DFT results

DFT-r2SCAN predicts that a 2D form of Cl₂Co has a lowest q = 0 optical phonon frequency ν_opt (minus sign if imaginary) of 159.0 cm⁻¹.